Calculated properties

crystal & symmetry & case & theory & near-Fermi-level density of states (DOS, window half-width ≈ 0.2 eV) [states/eV per atom] \\
\hline
tetragonal Cu2Ni3W & P4/mmm & at the lattice parameters of WNi3Zn2 & TPSS & 0.832 \\
tetragonal NbNi4V3 & I4/mmm & - & optPBE-vdW & 1.039 \\